At the r2SCAN+rVV10 level, AlDy4MgO12ScZr (space group #2) (remark: 4f moments left out) shows a net magnetic moment μ of 0.00 Bohr magnetons per atom.
At the r2SCAN+U level, Ni4O8Zn (space group #186) shows a net magnetic moment μ of 0.15 Bohr magnetons per atom.
According to r2SCAN+rVV10, BiLi2SbSe4 (space group #74) has a net magnetic moment μ of 0.00 Bohr magnetons per atom.
At the HSE06 hybrid DFT level, Ba2O8Pt3 (space group #166) shows a net magnetic moment μ of 0.00 Bohr magnetons per atom.
At the r2SCAN meta-GGA level, InLiSb4 (space group #62) shows a net magnetic moment μ of 0.00 Bohr magnetons per atom.
At the r2SCAN meta-GGA level, Cs2Se2S (space group Pmc21) shows a net magnetic moment μ of 0.00 Bohr magnetons per atom.
At the r2SCAN meta-GGA level, alpha-Bi2Mg3 (space group #164) shows a net magnetic moment μ of 0.00 Bohr magnetons per atom.
At the r2SCAN+U+rVV10 level, F2O3V2 (space group #12) (remark: the magnetic order is undecided) shows a net magnetic moment μ of 0.29 Bohr magnetons per atom.
At the rev-vdW-DF2 level, FTl (space group #164) shows a net magnetic moment μ of 0.00 Bohr magnetons per atom.
At the r2SCAN meta-GGA level, GaLiNi (space group #164) shows a net magnetic moment μ of 0.00 Bohr magnetons per atom.
At the r2SCAN meta-GGA level, O7Pd3Zn (space group #148) shows a net magnetic moment μ of 0.00 Bohr magnetons per atom.
At the r2SCAN+rVV10 level, AgCs2In3Te6 (space group #15) shows a net magnetic moment μ of 0.00 Bohr magnetons per atom.
At the r2SCAN meta-GGA level, O6TeTl2W (space group #198) shows a net magnetic moment μ of 0.00 Bohr magnetons per atom.
According to r2SCAN meta-GGA, C5Ta2Ti4 (space group #12) has a net magnetic moment μ of 0.00 Bohr magnetons per atom.
At the r2SCAN+rVV10 level, BNH2 (space group Pmma) shows a net magnetic moment μ of 0.00 Bohr magnetons per atom.
According to r2SCAN+rVV10, BaLaSn2O6 (space group R32) has a net magnetic moment μ of 0.00 Bohr magnetons per atom.
At the r2SCAN meta-GGA level, Rb10Pt9S14 (space group P63/mmc) shows a net magnetic moment μ of 0.00 Bohr magnetons per atom.
At the r2SCAN+rVV10 level, GeIrNb (space group #62) shows a net magnetic moment μ of 0.00 Bohr magnetons per atom.
At the r2SCAN meta-GGA level, As2Be8GeSe7Si2 (space group #115) shows a net magnetic moment μ of 0.00 Bohr magnetons per atom.
According to optB86b-vdW, 2H-Se2W has a net magnetic moment μ of 0.00 Bohr magnetons per atom.
According to r2SCAN meta-GGA, Se2Te (space group #2) has a net magnetic moment μ of 0.00 Bohr magnetons per atom.
At the GGA-PBEsol level, A15 Mo3Ge (space group Pm-3n) shows a net magnetic moment μ of 0.00 Bohr magnetons per atom.
According to r2SCAN meta-GGA, TmRe2 (space group P63/mmc) (remark: 4f moments left out) has a net magnetic moment μ of 0.00 Bohr magnetons per atom.
According to r2SCAN+U, LiBeCr(PO4)2 (space group P3) (remark: the magnetic order is undecided) has a net magnetic moment μ of 0.23 Bohr magnetons per atom.